Within revTPSS, hafnium nickel silicide (HfNi2Si2) (space group I4/mmm, No. 139) is found to have a density of states within about 0.2 eV of the Fermi level of 0.519 states/eV per atom. Within HSE06, lanthanum cobalt germanide (La2CoGe) (space group R3m, No. 160) (at the lattice parameters of La2CoSi) is found to have a density of states within about 0.2 eV of the Fermi level of 0.600 states/eV per atom and a mean Fermi velocity of 3.100 10⁵ m/s.